| Compound | Symmetry | System | Functional | Calculated electronic band gap [eV] |
|---|---|---|---|---|
| ZnMoN2 | P63/mmc | +1% biaxial strain in the (0001) plane, other dimensions held | HSE06 | 0.9 |
| ordered MgS0.6Se0.4 | Cm, #8 | +1.2% biaxial strain parallel to (001) | DD-PBE0 | 4.5 |